DFT results

[DFT-r2SCAN] La2Hf3Te2 in I4/mmm, tetragonal: γ (most stable face and termination) = 0.30 J m⁻², electron work function for the energetically most favorable surface orientation and termination = 3.54 eV
[DFT-r2SCAN] Pd5Pb3 in C2/c: bulk modulus K = 112 GPa